Computed values

a-HfO2 with a surface OH coverage of 6.7 per nm², reaction [C5H7O2]* + Hf(MeCp)2Me2 → Me* + [C5H7O2]Hf(MeCp)2Me* (Hf(MeCp)2Me2 = dimethylbis(methylcyclopentadienyl)hafnium) at a full inhibitor layer of acetylacetone (enol) (bound by Hacac + OH* → C5H7O2* + H2O; 3.3 per nm²), 1.19 nm² cell, gas at 10 Pa / transition-state theory on HSE06-D3(BJ)//r²SCAN+rVV10 (remark: not checked against measurements; from a constrained structure, not a true saddle; one patch of a glass that a learned potential made; with estimated vibrations) / kB T² d ln k/dT for the reaction from the adsorbed state at 250 °C: 3.02 eV / log10 of the first-order rate constant for reaction of the adsorbed species, in s⁻¹, at 250 °C: -17.8 / log10 of the reaction probability per surface collision at 250 °C: -29.7
bare Ru(10-10), reaction HfCl4 → HfCl3* + Cl* at a full inhibitor layer of aniline (bound by aniline → C6H6N* + ½ H2; 3.3 per nm²), less one molecule per cell,, 0.92 nm² cell, gas at 10 Pa / transition-state theory on rev-vdW-DF2//r²SCAN+rVV10 (remark: not checked against measurements; its electronic state is in doubt; r2SCAN+rVV10's magnetism here may be an artefact; with estimated vibrations) / kB T² d ln k/dT for the reaction from the adsorbed state at 250 °C: 0.46 eV / log10 of the first-order rate constant for reaction of the adsorbed species, in s⁻¹, at 250 °C: 8.7 / log10 kr (reverse reaction, kr in s⁻¹) at 250 °C: 4.6 / log10 of the site-normalised forward rate (s⁻¹) at 250 °C, reverse step neglected: 4.1
bare Cu(111), reaction Ru(PhEt)(Et-chd) → Ru(PhEt)* + Et-chd* (Ru(PhEt)(Et-chd) = (1-ethyl-1,4-cyclohexadiene)(ethylbenzene)ruthenium) at a full inhibitor layer of aniline (bound by aniline → C6H6N* + ½ H2; 5.4 per nm²), 1.48 nm² cell, gas at 10 Pa / transition-state theory on optB88-vdW//r²SCAN+rVV10 (remark: not checked against measurements; a surface atom is drawn up, over an unknown barrier; from a constrained structure, not a true saddle; with estimated vibrations) / kB T² d ln k/dT for the reaction from the adsorbed state at 250 °C: 3.46 eV / log10 of the first-order rate constant for reaction of the adsorbed species, in s⁻¹, at 250 °C: -17.5 / log10 of the reaction probability per surface collision at 250 °C: -28.8
clean TiN (100) facet, reaction Ru(EtCp)2 → C14H17Ru* + H* (by C-H scission, on the surface's metal atoms; Ru(EtCp)2 = bis(ethylcyclopentadienyl)ruthenium) at a full inhibitor layer of p-toluidine (bound by toluidine → C7H8N* + ½ H2; 5.6 per nm²), less one molecule per cell,, 1.78 nm² cell, gas at 10 Pa / transition-state theory on rev-vdW-DF2//r²SCAN+rVV10 (remark: not checked against measurements; from a constrained structure, not a true saddle; with estimated vibrations) / kB T² d ln k/dT for the reaction from the adsorbed state at 250 °C: 4.15 eV / log10 of the first-order rate constant for reaction of the adsorbed species, in s⁻¹, at 250 °C: -26.5 / log10 of the reaction probability per surface collision at 250 °C: -39.6
amorphous SiO2 with 4.1 OH per nm², reaction [C7H5O2]* + Ru(tmm)(CO)3 → [C7H5O2]Ru(tmm)(CO)2* + CO (Ru(tmm)(CO)3 = tricarbonyl(trimethylenemethane)ruthenium) at a full inhibitor layer of benzoic acid (bound by PhCOOH + OH* → C7H5O2* + H2O; 3.4 per nm²), 1.45 nm² cell, gas at 10 Pa / transition-state theory on r²SCAN+rVV10 (remark: not checked against measurements; one patch of a glass that a learned potential made; the slab has a lower form; with estimated vibrations) / kB T² d ln k/dT for the reaction from the adsorbed state at 250 °C: 1.93 eV / log10 of the prefactor of the reaction from the adsorbed state in s⁻¹ at 250 °C: 11.9 / log10 of the first-order rate constant for reaction of the adsorbed species, in s⁻¹, at 250 °C: -6.7 / log10 kr (reverse reaction, kr in s⁻¹) at 250 °C: 8.9 / log10 of the reaction probability per surface collision at 250 °C: -19.5
bare W(110) surface, reaction Y(MeCp)3 → C18H20Y* + H* (by C-H scission; Y(MeCp)3 = tris(methylcyclopentadienyl)yttrium), 1.13 nm² cell, gas at 10 Pa / transition-state theory on optB88-vdW//r²SCAN+rVV10 (remark: r2SCAN+rVV10 missed its lab check on sticking probabilities; crowded by its periodic images; the adsorbed molecule has a nearly broken bond) / kB T² d ln k/dT for the reaction from the adsorbed state at 250 °C: 0.10 eV / log10 of the first-order rate constant for reaction of the adsorbed species, in s⁻¹, at 250 °C: 12.4